We ran MACE-MPA-0+D3(BJ) (machine-learned potential) on RbCaSbCl6 (P312) and found that its elastic constant C44 is 7.84 GPa, its ν (Hill average) is 0.321, its polycrystalline longitudinal sound velocity is 2.804 km s⁻¹, its polycrystalline shear wave velocity is 1.441 km s⁻¹ and its Debye temperature from elastic wave velocities is 148.7 K.